Calculated properties

an O vacancy holding one H in amorphous InGaZnO4 (cooled at 3 K/ps), 22 sampled sites that can trap electrons, Fermi level at the conduction band minimum | HISS (remark: a learned potential made the glass; not checked against measurements) | fraction of sites where charge state +1 has the lowest formation energy 95 % | fraction of sites where charge state -1 has the lowest formation energy 5 %
interstitial H in non-crystalline In-Zn oxide of metal ratio In:Zn = 1:2, 28 sampled electron trap sites, E_F at the CBM | DFT-r2SCAN (remark: a learned potential made the glass) | fraction of sites where charge state +1 has the lowest formation energy 100 %